PBEsol predicts that AlN in P63mc, hexagonal (wurtzite structure, in tension along [0001], other stresses relaxed) has a true stress σ at a tensile strain of 15% of 40.8 GPa, a true stress σ at a tensile strain of 16.4% of 41.1 GPa, a true stress σ at a tensile strain of 17.5% of 41.0 GPa, a true stress σ at a tensile strain of 18.8% of 39.4 GPa and a true stress σ at a tensile strain of 20% of 37.3 GPa.
PBEsol gives an ordered alloy with Al on 1 of 8 Ga sites in GaAs in F-43m (neutral Ga7AlAs8 cell of symmetry F-43m, in tension along [111], other stresses relaxed) a true stress σ at a tensile strain of 15% of 12.9 GPa, a true stress σ at a tensile strain of 16.2% of 13.0 GPa, a true stress σ at a tensile strain of 17.5% of 12.9 GPa and a true stress σ at a tensile strain of 20% of 11.5 GPa.
r2SCAN gives an ordered alloy with boron at a site fraction x = 1/8 on the silicon sublattice of Si in Fd-3m, cubic (neutral Si7B cell of symmetry P-43m, in tension along [111], other stresses relaxed) a true stress σ at a tensile strain of 1% of 1.54 GPa, a true stress σ at a tensile strain of 2.5% of 3.90 GPa, a true stress σ at a tensile strain of 5% of 7.37 GPa, a true stress σ at a tensile strain of 7.5% of 11.7 GPa, a true stress σ at a tensile strain of 10% of 15.6 GPa and a true stress σ at a tensile strain of 12.5% of 19.1 GPa.
r2SCAN gives TaN in P-6m2 (WC-type structure, under a constant hydrostatic pressure of 8 GPa, in tension along [2-1-10], other stresses relaxed, stress and strain counted from the hydrostatic state) a true stress σ at a tensile strain of 1% of 6.10 GPa, a true stress σ at a tensile strain of 2.5% of 14.8 GPa, a true stress σ at a tensile strain of 5% of 28.2 GPa, a true stress σ at a tensile strain of 7.5% of 39.1 GPa, a true stress σ at a tensile strain of 10% of 48.4 GPa and a true stress σ at a tensile strain of 12.5% of 56.0 GPa.